r2SCAN with HSE06 band edges gives a Mg vacancy defect (Vac_Mg) in Mg2SiO4 [#164] (3f site at (0.5, 0, 0.5)) a unpaired electrons (charge -1) of 1 and a unpaired electrons (charge -2) of 0.00.
r2SCAN+rVV10 with HSE06 band edges predicts that a Cd vacancy defect (Vac_Cd) in Cd3TeS2 [#43] (16b position, fractional coordinates 0.02, 0.08, 0.51) has a unpaired electrons (charge +2) of 0.00, a unpaired electrons (charge 0) of 0.00, a unpaired electrons (charge -1) of 1 and a unpaired electrons (charge -2) of 0.00.
r2SCAN with HSE06 band edges predicts that Nb on Bi's site in BiNbO4 [P-1] (site 2i at 0.22 0.17 0.13) has a unpaired electrons (charge +2) of 0.00, a unpaired electrons (charge +1) of 1, a unpaired electrons (charge 0) of 2 and a unpaired electrons (charge -1) of 1.
r2SCAN+rVV10 with HSE06 band edges gives a N atom occupying a Se lattice site (N_Se) in LiMg2InSe4 [#31] (at (0, 0.83, 0.12), Wyckoff 2a) a unpaired electrons (charge +3) of 0.00, a unpaired electrons (charge +1) of 0.00, a unpaired electrons (charge 0) of 1 and a unpaired electrons (charge -1) of 0.00.
r2SCAN with HSE06 band edges predicts that an Al atom occupying a Si lattice site (Al_Si) in Ca5Si2N6 [#12] (4i site at (0.33, 0, 0.43)) (remark: further charges may be stable) has a unpaired electrons (charge 0) of 1 and a unpaired electrons (charge -1) of 0.00.
r2SCAN with HSE06 band edges gives a La atom occupying an Y lattice site (La_Y) in Y2(CO3)3 [#199] a unpaired electrons (charge 0) of 0.00, a unpaired electrons (charge -2) of 0.00 and a unpaired electrons (charge -3) of 1.
r2SCAN with HSE06 band edges gives an O vacancy defect (Vac_O) in Sr2Hf3O8 [#12] (4i site at (0.4, 0, 0.54)) (remark: further charges may be stable) a unpaired electrons (charge +2) of 0.00, a unpaired electrons (charge +1) of 1 and a unpaired electrons (charge 0) of 0.00.
r2SCAN with HSE06 band edges gives interstitial O in Ca6HfO8 [Fm-3m] a unpaired electrons (charge +1) of 1, a unpaired electrons (charge 0) of 0.00, a unpaired electrons (charge -1) of 1 and a unpaired electrons (charge -2) of 0.00.
r2SCAN+rVV10 with HSE06 band edges predicts that a vanadium atom occupying a Sc lattice site in ScInS3 [#36] has a unpaired electrons (charge +1) of 1, a unpaired electrons (charge 0) of 2 and a unpaired electrons (charge -1) of 3.
r2SCAN with HSE06 band edges gives Cl on O's site in RbH2I3O9 [P1] (site 1a at 0.0 0.58 0.06) a unpaired electrons (charge +1) of 0.00, a unpaired electrons (charge 0) of 1 and a unpaired electrons (charge -1) of 0.00.
r2SCAN with HSE06 band edges gives Ba vacancy in BaTa6O16 [Amm2] (remark: By its imaginary polar vibration the perfect crystal would distort at 0 K, and these numbers are for the undistorted form) a unpaired electrons (charge -1) of 1 and a unpaired electrons (charge -2) of 0.00.
r2SCAN with HSE06 band edges predicts that N on P's site in CaGa2P2 [P63/mmc] has a unpaired electrons (charge 0) of 0.00 and a unpaired electrons (charge -1) of 1.